formula & space group & method & formation energy per atom [eV/atom] \\
\hline
Sc2MgHfGa2B7 & R-3m & r²SCAN & -0.7 \\
Ac1 Ge1 Sn1 & Cmcm & LDA & -0.6 \\
In1 N4 O4 Ti6 & P2$_{1}$/m & r²SCAN & -2.3 \\
Ge6AsN7 & P31c & HSE & 0.0 \\
Ga12Al11ReN24 & R3 & r²SCAN & -1.0 \\
Hg2 Se4 Sn1 & I-4 & r2SCAN+rVV10 & -0.3 \\
Ca1 Ge8 Te24 Y7 & R3 & r2SCAN+rVV10 & -0.8 \\
O10 Pb3 Ru3 & I-4m2 & r²SCAN & -1.2 \\